First-principles data

PET-OMAD-S (machine-learned potential) run on Ga₈Te₃SeS₄, freestanding sheet finished: enthalpy of mixing from the two-dimensional end members Ga₂SeS and Ga₂TeS of the same structure type = 3.308 meV/atom
MS2 run on Ga8TeSe3S4, sheet (remark: doubtful: it includes the strain energy of another functional's geometry) finished: enthalpy of mixing from the two-dimensional end members Ga₂SeS and Ga₂TeS of the same structure type = 0.351 meV/atom